First-principles data

Crystal; System; Method; Remark; Result
O vacancy with added F near the amorphous Al2O3/amorphous SiO2 interface; depth in a-Al2O3 = 2.6 Å, relative to interface 1; hybrid DFT (HSE06); "one site in one model; a metastable level; includes a wider rearrangement of the stack; this method missed its lab check"; thermodynamic charge-state transition energy (0/-1) measured from the valence band top of amorphous Al2O3 4.21 eV
the reaction Cu(iPr-amd)* → Cu(CH3CH(CH2)NC(CH3)NCH(CH3)CH3)* + H* on Al-terminated θ-CuAl2(001) precovered with 0.5 iPr-amd per nm²; 1.83 nm² cell, iPr-amd: N,N'-diisopropylacetamidinate; rev-vdW-DF2; "this method missed its lab check on clean surfaces' barriers; the surface itself rearranges"; "energy barrier for the surface reaction from the adsorbed initial state 1.47 eV; saddle-point energy with respect to the gaseous reactant -2.80 eV; transition-state energy relative to that on the clean surface, both referenced to the gas phase 0.06 eV"
AlN(10-10), with one NH2 on each top Al and one H on each top N; intact adsorbed WF6, coverage 1.08 per nm²; r²SCAN on r²SCAN+rVV10 geometries; "at best metastable, as a reacted form is lower; a bond of the surface opens"; change in vacuum level on adsorption (after minus before) 2.01 eV
solution-phase reaction HF + Si(OH)3(CH2F) → CH3F + SiF(OH)3 (solvent: water); non-ionized species at 1 mol·L⁻¹ in pure water, solvent not modeled explicitly; PBE0-D3(BJ)/SMD//B3LYP-D4; "checked against only a few measurements; the continuum hydrates HF too weakly"; reaction Gibbs energy ΔrG at 25 °C -150.4 kJ mol⁻¹
gaseous PH(iPr); name: hydrido(isopropyl)phosphorus; binary-encounter-Bethe (BEB) theory on G0W0 levels//ωB97X-D3(BJ); not checked against measurements; peak position of the electron-impact ionization cross section 67 eV
adsorbate-free CoSi2(111) cut to expose an intact Si-Co-Si sandwich layer; "surface Si atom (bonded to 2 Co, and to 2 O of the adsorbate; 1.1 Å above the adsorbate-free surface's top heavy atom) beside reacted RuO4 (split into O3Ru (on Co and Si) and O (on Co and Si)), adsorbed at a surface density of 0.91 × 10¹⁴ per cm²"; r²SCAN on r²SCAN+rVV10 geometries; other products may be lower; "ground-state Bader charge of Si 1.85 e; Bader charge on Si in the core-hole state, including the charge of the hole 1.53 e"
unsupported (-101) nanosheet comprising 8 cationic layers of m-HfO2 (P21/c); H2O adsorbed on both faces, 4 per 35 Å² on each; one-shot HSE06 on r²SCAN+rVV10 orbitals and geometries; "not checked against measurements; some molecules are loosely bound and turn easily; sensitive to the arrangement of H; the k-mesh can miss a band edge"; "E_vac − E_VBM averaged over both surfaces 7.70 eV; EA (average of both surfaces) 1.85 eV"
elementary step Ru(C2H5)Cp(CO)2* → Ru(CH3CH)Cp(CO)2* + H* on the Ru(10-15) surface precovered with 8.9 NH species per nm²; simulation cell of 1.69 nm² in the surface plane; harmonic transition-state theory on RPBE//rev-vdW-DF2; "may be too fast, as any rise to the separated fragments isn't counted; the reactant is unbound in this method, so this means little"; "log₁₀ of the forward rate constant kf (s⁻¹) at 200 °C 10.3; log₁₀ of the forward rate constant kf (s⁻¹) at 300 °C 10.8; log₁₀ of the forward rate constant kf (s⁻¹) at 400 °C 11.1"
amorphous Ru36Al54N10; melt-quenched; DFT (PBEsol); a learned potential made the glass; "closest N···N contact 2.63 Å; smallest distance between nitrogen and ruthenium atoms 1.92 Å; smallest distance between nitrogen and aluminum atoms 1.82 Å; closest Ru···Ru contact 2.38 Å; smallest distance between ruthenium and aluminum atoms 2.33 Å; closest Al···Al contact 2.40 Å"
dimerized Si0.5Ge0.5(100)-(2×1) with all dimer atoms singly capped by hydrogen; etch step H(g) → H (on the site's neighbour Ge), with the surface's Ge-Ge parted (the first reaction of H• near the Ge-Ge back bond of (*Ge)(*Si)(*SiH)GeH), near the site: one Ge that starts bonded to Si at 2.38, Ge at 2.44, Ge at 2.44 and Ge at 2.46 Å, 1.22 nm² cell; rev-vdW-DF2//r²SCAN+rVV10; "not checked against measurements; one random arrangement of the alloy"; energy of reaction (infinitely separated reactants to product) -1.18 eV
Si(110) surface capped with one H per outermost atom and then modified by adding HCl at an areal density of 1.6 nm⁻²; recoil ejection of H from the surface, H recoil perpendicular to and away from the surface, site 1.12 Å below the outermost atom, 1 H–Si surface bond, cell area 1.25 nm², 0 K; HSE06 on r²SCAN geometries; the same calculation in r2SCAN missed its lab check on differences between elements' cohesive energies; unrelaxed binding energy of H (cost of removal as a neutral atom, all atoms fixed) 3.67 eV
sinoite (Si2N2O); Co incorporated on the Si sublattice, charge 0, spin 5/2, about C1 symmetry, nucleus: N with 2 Si at 1.72 Å and 1 Co at 1.81 Å, 1.81 Å from the atom with the most spin; hybrid DFT (HSE06); -; p contribution to the site's PAW-sphere spin magnetisation 0.298 electrons